Simulation summary

Calculations on Ge substituting for Ga in La2Ag3GaAl4 in P-4m2 (1 in 4) with HSE06 yield a substitution energy E$_{sub}$ of 0.04 eV.

With mBEEF, we obtain for $\mathrm{Zn_{Ga}}$ (site 4 of 5) in In$_{3}$Ga$_{5}$Se$_{6}$S$_{2}$ in Pm (1-in-10 replacement) (remark: doubtful: it includes the strain energy of another functional's geometry) a substitution energy E$_{sub}$ of 0.80 eV.

With r2SCAN+rVV10, we obtain for Lu substituting for Y in Y3Rh2NiIn3 in P31m (1 in 9) a substitution energy E$_{sub}$ of 0.07 eV.

With r2SCAN+SOC, we obtain for Zn substituting for Cd (site 4 of 6) in Cd6HgSe7 in R3m (1 in 18) (remark: doubtful: it includes the strain energy of another functional's geometry) a substitution energy E$_{sub}$ of -0.07 eV.

Calculations on Pb substituting for Ti in TiRh3 in Pm-3m (1 in 8) with LDA yield a substitution energy E$_{sub}$ of 2.88 eV.

Calculations on Cd substituting for Al (next to 3 As and 1 P) in Al2BPAs2 in P3m1 (1 in 8) with PBEsol yield a substitution energy E$_{sub}$ of 1.47 eV.

With r2SCAN+SOC, we obtain for Bi substituting for Si in Mg2Pd3Si in R-3m (1 in 4) (remark: doubtful: it includes the strain energy of another functional's geometry) a substitution energy E$_{sub}$ of 1.81 eV.

Calculations on $\mathrm{Ni_{Co}}$ (4-fold site) in FeCo$_{6}$P$_{4}$ in P$\bar{6}$m2 (1-in-18 replacement) with r2SCAN+rVV10 (remark: not the ground state; doubtful: it includes the strain energy of another functional's geometry) yield a substitution energy E$_{sub}$ of -0.03 eV.